DFT results

RuIr4 [I4/m], (100) surface, 6.0 Å film by PET-OMAD-S (machine-learned potential) → surface formation energy 3.47 J/m^2
MgBe2N2 [P-3m1], (10-11) surface, 13.6 Å thick film by PBEsol → surface formation energy 1.24 J/m^2
Mg2Zn3Se5 [I-4m2], (100) surface, 6.1 Å film by PBEsol → surface formation energy 0.47 J/m^2
Ta3MnRu2 [P4/mmm], (110) surface, 6.4 Å thick film by HSE06 (remark: doubtful: it includes the strain energy of another functional's geometry) → surface formation energy 2.83 J/m^2
MgCd2Te3 [Cc], (010) surface, 13.7 Å film by HSE06 → surface formation energy 0.29 J/m^2
Nb2Co2In [P4/mbm], (101) surface, 7.0 Å thick film by PBEsol → surface formation energy 2.30 J/m^2
Ag2CuIn4 [C2/m], (110) surface, 4.1 Å film by HSE12s (remark: doubtful: it includes the strain energy of another functional's geometry) → surface formation energy 0.69 J/m^2
BaMg2Bi2 [I4/mmm], (101) surface, 13.2 Å film by PET-OMAD-S (machine-learned potential) → surface formation energy 0.49 J/m^2
Ti2MoCu [P4/mmm], (110) surface, 4.5 Å thick film by LDA (remark: doubtful: it includes the strain energy of another functional's geometry) → surface formation energy 2.39 J/m^2
CsTl2NbTe4 [I-42m], (001) surface, 13.5 Å thick film by HSE06 → surface formation energy 0.08 J/m^2
KNa2P [Fm-3m], (110) surface, 7.6 Å thick film by LDA (remark: doubtful: it includes the strain energy of another functional's geometry) → surface formation energy 0.59 J/m^2
CoPtZn2 [Fm-3m], (110) surface, 6.2 Å film by PBEsol → surface formation energy 1.80 J/m^2